First-principles data

With HSE06 (relaxed in HSE06), we obtain for hydrogen interstitial (H_i) in a-In-Sn-Zn-O with In:Sn:Zn = 4:1:1 (150-atom sample no. 3) (remark: a learned potential made the glass; the activation energy is too high, to judge by measurements on In-Ga-Zn oxides; the highest saddle's energy is only estimated) an activation energy for long-range migration out of the deepest trap site, charge +1 of 1.39 eV.

With HSE06, we obtain for hydrogen interstitial (H_i) in amorphous In-W oxide with In:W = 14:1 (156-atom sample no. 6) (remark: a learned potential made the glass; the activation energy is too high, to judge by measurements on In-Ga-Zn oxides) an activation energy for long-range migration out of the deepest trap site, charge +1 of 1.51 eV.